Computed values

VS₂H in R3m / HSE06+D3 / conduction-band effective mass 0.84 m0
Ca₃Ga₄Sn₂ in C2/m / PBEsol / electronic density of states near the Fermi level (within about 0.2 eV) 0.309 states/eV per atom
Hf₂SnS₅Se in P3m1 / rev-vdW-DF2 / conduction-band effective mass 0.50 m0
CuHg2AlSe4 in I-42m / r²SCAN / ρ 6.610 g/cc / average distance from each atom to its closest neighbor 2.483 Å / unit-cell edge length a 5.832 Å / unit cell dimension c 11.93 Å / average Cu-site bond length (4 nearest neighbors) 2.438 Å
AgNiI₄ in C2, sheared by +4.5% between the [010] and [100] axes / PBEsol / average distance from each atom to its closest neighbor 2.510 Å / minimum distance from Ni to its nearest neighbors 2.458 Å / longest Ni bond length in the first coordination shell 2.475 Å
RuBiO₃ in Pm3̄m / N12 / volume 12.1 Å3/atom
Ag2LaSbTe3S in Pm / r²SCAN / average first-shell bond length around the Ag site 2.984 Å
Co₃Ag₂Cu₂ in Cm, P = 15 GPa / MVS / theoretical energy band gap 0.00 eV
Tl₂Ti₂O₇ in C2/m, using the In₂Ti₂O₇ cell parameters / PBEsol / theoretical energy band gap 1.90 eV
Fe4PtPd in F-43m, +2% uniaxial strain along [001] / PBEsol / volume 12.4 Å3/atom
Sm₂Cu₂In in Cmmm / MACE-MPA-0 (machine-learned potential) / bulk modulus B0 59 GPa
Y3O2 in R-3m, on the lattice of Y3N2 / r²SCAN (remark: doubtful: the average over energy may be far from the value at the Fermi level itself, and can even change the other way) / electronic density of states near the Fermi level (within about 0.2 eV) 0.704 states/eV per atom